| formula | symmetry | system | theory | remark | result |
|---|---|---|---|---|---|
| Y3LuN2Bi2 | Imma | - | r²SCAN | - | V/N 23.1 Å³/atom |
| H$_2$CuSeO$_5$ | P-1 | - | vdW-DF-cx+U | - | maximum spin magnetic moment on a single atom 0.746 Bohr magnetons |
| Mg$_2$Ag$_4$SnGeSe$_8$ | C2 | - | PET-MAD-S 1.6 (machine-learned potential) | - | V/N 26.6 Å³/atom |
| NbV$_3$Te$_8$ | R-3m | nanosheet, layer count 2 | LDA | - | DOS within ~0.2 eV of E$_F$ 0.427 states/eV per atom; spin polarization near E$_F$ -1.25 %; maximum spin magnetic moment on a single atom 1.208 Bohr magnetons |
| (110)-oriented CoCu$_2$Al$_2$ surface | I4mm | film 4.2 angstroms in thickness | HSE06 | doubtful: it includes the strain energy of another functional's geometry | specific surface energy 1.05 J/m² |
| (100)-oriented CaCo$_2$Si$_2$ surface | I4/mmm | film 11.5 angstroms in thickness | MVS | - | DOS within ~0.2 eV of E$_F$ 0.558 states/eV per atom |
| B$_3$As$_2$Sb | I-4m2 | $\mathrm{Si_{As}}$ center, 1 of 10 replaced | TASK | - | calculated largest gap near E$_F$ 1.082 eV; calculated gap between the highest occupied and lowest unoccupied levels 0.000 eV |
| Sr$_2$Au$_4$Ga$_3$Ge | C222 | $\mathrm{Zn_{Ga}}$ center (4-fold site), 1 of 9 replaced | MACE-MPA-0 (machine-learned potential) | - | energy of substitution 0.14 eV |
| Ni2SnAs | Pmmn | (001) surface, 19.5 Å film | LDA | doubtful: it includes the strain energy of another functional's geometry | specific surface energy 1.27 J/m² |
| Ga$_8$P$_7$As | Cm | - | TASK | - | calculated largest gap near E$_F$ 2.278 eV; calculated gap between the highest occupied and lowest unoccupied levels 2.278 eV |
| (001)-oriented Mg$_2$PdAu$_8$ surface | C2/m | film 12.4 angstroms in thickness | PBEsol | - | specific surface energy 1.28 J/m² |
| Ti3GaO | Cmcm | - | HSE06 | - | DOS within ~0.4 eV of E$_F$ 0.467 states/eV per atom |
| antifluorite sodium selenide | - | $\mathrm{P_{Se}}$ center, 1 of 8 replaced | DD-r²SCANH | - | total spin moment per cell 1 Bohr magnetons; maximum spin magnetic moment on a single atom 0.336 Bohr magnetons |
| ScCd$_3$InO$_6$ | R3m | $\mathrm{Pb_{In}}$ center, 1 of 4 replaced | PBEsol | doubtful: the moment doesn't fit the electron count, so bands are partly filled on this k-mesh | total spin moment per cell 0.556 Bohr magnetons; maximum spin magnetic moment on a single atom 0.072 Bohr magnetons |
| TiPt2Al | P4/mmm | (110) surface, 8.0 Å film | PBEsol | - | DOS within ~0.2 eV of E$_F$ 0.901 states/eV per atom |
| LaI$_3$ (lanthanum iodide) | Cmcm | nanosheet, 1-layer | LDA | - | electron affinity 4.19 eV |